Q: What does r²SCAN give for tetragonal SrAgSF(100) (P4/nmm, #129) (4.0 Å film)?
A: The mean nearest-neighbour distance is 2.458 Å, the film thickness t from the outermost nuclear positions is 2.846 Å and the shortest interatomic distance d_min is 2.382 Å.